Ge7S5SeTe (No. 160) by r²SCAN (remark: doubtful: it relaxed to a cell whose proportions differ from the given one's by over 8%) -> elastic Debye temperature 245.2 K
K2TeO4 (I4/mmm) by PBEsol -> elastic Debye temperature 419.1 K
BaAuZn2 (No. 166) by PBEsol -> elastic Debye temperature 165.2 K
Fr2K3Cl5 (No. 12) by PBEsol -> elastic Debye temperature 146.5 K
ordered Sn0.5Si0.5S2 (No. 82) by PBEsol -> elastic Debye temperature 225.1 K
LaTaO4 (lanthanum tantalate) (No. 13) by PBEsol -> elastic Debye temperature 397.1 K
BaNiZnH6 (No. 187) by PBEsol -> elastic Debye temperature 424.9 K
ordered Mg0.4Zn0.6S0.8Se0.2 (No. 44) by PBEsol -> elastic Debye temperature 318.2 K